First-principles data

C₈H₁₀N₂ in P2₁/c, pressure: 2 GPa
functional: HISS
theoretical bandgap energy: 8.09 eV

C14 Laves phase URe₂
functional: hybrid DFT (HSE06)
theoretical bandgap energy: 0.00 eV

SrGe₂I₆ in C2/m
functional: GW (G0W0@r²SCAN)
theoretical bandgap energy: 3.39 eV

AgAlOSe in P4/nmm
functional: hybrid DFT (HSE06)
theoretical bandgap energy: 0.00 eV

Ir4Sb4TeS3 in R3
functional: hybrid DFT (HSE06)
theoretical bandgap energy: 1.81 eV

Ba₂AgB₂S₆ in C2/m
functional: hybrid DFT (HSE06)
theoretical bandgap energy: 0.00 eV

Ta₇Ir in Pm-3
functional: OFR2
theoretical bandgap energy: 0.00 eV

MnB₄ in Immm, +2.4% biaxial (100) strain at constant perpendicular cell length
functional: DFT (PBEsol)
theoretical bandgap energy: 0.00 eV

Se in C2/c, +1% (001) biaxial strain
functional: HSE06+D3(BJ)
theoretical bandgap energy: 1.78 eV
experiment: unstrained Se (trigonal): band gap 1.8 eV (300 K, direct)

K₃Ag₃SbAs in R3m, pressure: 6 GPa
functional: rVV10
theoretical bandgap energy: 0.73 eV

PtSnSe3 in C2/m, +1.8% shear strain between [100] and [010]
functional: hybrid DFT (HSE06)
theoretical bandgap energy: 1.58 eV

CV₂ in P-3m1, under uniaxial strain of +2.4% in the [0001] direction, other dimensions fixed
functional: HISS
theoretical bandgap energy: 0.00 eV
experiment: unstrained VC0.5 (alloy, orthorhombic, Pbcn): band gap 0 eV (a metal, no gap)